H5P3O10 in P1 by r2SCAN+rVV10 → formation enthalpy -1.78 eV atom⁻¹
Zr2NiAl3 in P6_3/mmc by DFT (r2SCAN) → formation enthalpy -0.63 eV atom⁻¹
ThSnTe in I4/mmm by DFT (PBE) → formation enthalpy -0.98 eV atom⁻¹
Ba2GdCu4O8 in Cmmm by DFT (r2SCAN) → formation enthalpy -1.87 eV atom⁻¹
ThGeSb in P4/nmm by DFT (r2SCAN) → formation enthalpy -0.65 eV atom⁻¹
MgHfO3 in R-3 by PBE0 → formation enthalpy -3.26 eV atom⁻¹
CrO in Cmcm by r2SCAN+U → formation enthalpy -1.74 eV atom⁻¹
Ta9C8S2 in R-3m by r2SCAN+rVV10 → formation enthalpy -0.80 eV atom⁻¹